{"formula": "the gas-phase reaction Ir(hfac)(C2H4)2 → Ir(C2H4)2 + hfac", "case": "hfac: hexafluoroacetylacetonato", "xc": "a collision-limit estimate on ωB97M-V//PBE0-D3(BJ)", "remark": "not checked against measurements", "log10 of an upper bound on the high-pressure rate constant in s⁻¹ (200 °C)": -20.7, "log10 of an upper bound on the high-pressure rate constant in s⁻¹ (300 °C)": -13.3, "log10 of an upper bound on the high-pressure rate constant in s⁻¹ (400 °C)": -8.1}
{"formula": "Si(100)-(2×1) surface with every surface dimer terminated by one H per atom", "case": "etch step H2O2(g) → H2O (near the surface, with no covalent bond to it) + O (on the site's own Si and its neighbour Si), with the surface's Si-Si (the named bond) parted (the first reaction of H2O2 near the Si-Si dimer bond of (*Ge)(*Si)(*SiH)SiH; Ge in place of one of the site's Si neighbours), 1.18 nm² slab cell", "xc": "HSE06-D3(BJ)//r2SCAN+rVV10", "remark": "r2SCAN+rVV10 missed its lab check on barriers; another bond may react more easily", "activation barrier (from the adsorbed state) [eV]": 1.11, "transition-state energy (relative to the separated reactants) [eV]": 0.91, "reverse barrier [eV]": 6.16, "overall barrier (largest rise from any state to a later one) [eV]": 1.11}
{"formula": "amorphous InGaZnO4 with 6.9 OH per nm²", "case": "surface O atom (bonded to In, and to Ta of the adsorbate; accepting an H bond from O; 0.1 Å above the adsorbate-free surface's top heavy atom) beside intact adsorbed TaCl5, coverage 0.86 per nm²", "xc": "r2SCAN on r2SCAN+rVV10 geometries", "remark": "one small patch, and a learned potential made the glass; the surface is metastable, as it has a lower form; at best metastable, as a reacted form is lower; a bond of the surface opens", "Bader charge of O (ground state) [e]": -1.13, "Bader charge of O (with the core hole, counting its charge) [e]": -0.72}
{"formula": "thermal atomic layer deposition of IrSi from sequential IrCl₃ and Si₂H₆ pulses on the silicon-terminated IrSi(011) surface (lattice parameters b < a < c)", "case": "doses: 10 Pa for 2 s then 100 Pa for 10 s, with 5 s purges", "xc": "a mean-field microkinetic model on r2SCAN+rVV10//rev-vdW-DF2 (worse than guessing on published processes)", "remark": "this model missed its lab check; growth from the precursor alone may be false; some by-products' volatility is assumed; saturation is unsure, as dense layers rebuild the surface", "lowest temperature of the ALD window (scanned from 50 to 400 °C) [°C]": 125, "highest temperature of the ALD window (scanned from 50 to 400 °C) [°C]": 150}